We ran HSE06 on a stack of monoclinic ZrO2(010) between TiN(001) electrodes with 5.5 more O per nm² (remark: one small model of the interface) and found that its Bader electrons gained by the electrode per unit interface area is -6.41 per nm². When an a-Ta2O5 film with TiN(001) top and bottom electrodes and 5.2 × 10¹⁴ extra O atoms/cm² is calculated with LAK (remark: one small model of the interface), the Bader electrons gained by the electrode per unit interface area is -5.57 per nm². When a stack of amorphous HfO2 between Ti3AlC(001) electrodes is calculated with LAK (remark: one small model of the interface), the Bader electrons gained by the electrode per unit interface area is -3.08 per nm². When a-HfO2 sandwiched between two W(110) electrodes is calculated with PBEsol (remark: one small model of the interface), the Bader electrons gained by the electrode per unit interface area is -1.81 per nm². When an a-HfO2 film with TiN(111) top and bottom electrodes and 5.2 × 10¹⁴ extra O atoms/cm² is calculated with HSE06 (remark: one small model of the interface; run without spin), the Bader electrons gained by the electrode per unit interface area is -10.43 per nm². We ran LAK on a symmetric TiN(001)/a-Al2O3/TiN(001) capacitor structure (remark: one small model of the interface) and found that its Bader electrons gained by the electrode per unit interface area is 0.44 per nm². We ran HSE06 on a W(110)/a-Al2O3/W(110) MIM stack with an additional O areal density of 6.2 nm⁻² (remark: one small model of the interface) and found that its Bader electrons gained by the electrode per unit interface area is -7.72 per nm². When a stack of orthorhombic Hf0.5Zr0.5O2 between TiN(111) electrodes with 5.6 more O per nm² is calculated with PBEsol (remark: one small model of the interface), the Bader electrons gained by the electrode per unit interface area is -9.42 per nm². We ran HSE06 on a stack of orthorhombic Hf0.5Zr0.5O2 between W(001) electrodes (remark: one small model of the interface) and found that its Bader electrons gained by the electrode per unit interface area is -1.98 per nm².